First-principles data

Formula, Space group, System, Method, Remark, Result
a-SiO2 (4.1 F/nm²), -, "etch step (*O)2SiF2 + H(g) → (*O)SiF2• + *OH (H• breaking the Si-O back bond, from the O side), at a site with one Si that starts bonded to F at 1.56, F at 1.58, O at 1.60 and O at 1.61 Å, whose 1.61 Å bond breaks, 1.45 nm² cell", rev-vdW-DF2//r2SCAN+rVV10, "not checked against measurements; one patch of a glass that a learned potential made; one site of one small amorphous model; the surface is metastable, as it has a lower form", reactant adsorption energy (negative if bound) -0.03 eV
diamond cubic elemental silicon, "Fd-3m, No. 227", "sodium–gold complex (Na_i–Au_Si), net spin 1 μB at charge +1 and 0 μB at charge 0", HISS, "the spin is unsure; such barriers missed their lab check, and real ones can be far lower", electron capture barrier from Marcus theory (initial charge state +1) 1.32 eV; Marcus barrier for hole capture in charge state 0 0.13 eV
the gas-phase reaction Ru(C2H5)Cp(CO)2 + Si(CH3)(OSiH3)3 → Ru(CH3)Cp(CO)2 + Si(OSiH3)3(CH2CH3), -, second reactant: a molecular model of a methyl; surface modeled: a low-k organosilicate, ωB97M-V//ωB97X-D3(BJ), "not checked against measurements; part of the path wasn't followed, so the barrier may be higher", activation enthalpy ΔH‡ at 298 K for the singlet pathway from isolated reactants 280.2 kJ mol⁻¹
a-In–Ga–Zn–O with cation ratio In:Ga:Zn = 1:3:6, -, "Zn atom (bonded to 4 O; to 3 O without the defect; 2.73 Å from the defect) at interstitial H (charge -1; as a hydroxyl; nearest metals Ga at 2.3 Å, Zn at 2.3 Å, Zn at 2.6 Å, Zn at 2.7 Å and Zn at 2.8 Å)", r²SCAN, "such values missed their lab check; a learned potential made the glass; metals trap two of the electrons, and in HSE06 such forms are almost never as stable as charge +1", ⁶⁷Zn quadrupolar coupling constant C_Q -30.7 MHz; asymmetry parameter η of the electric field gradient tensor 0.19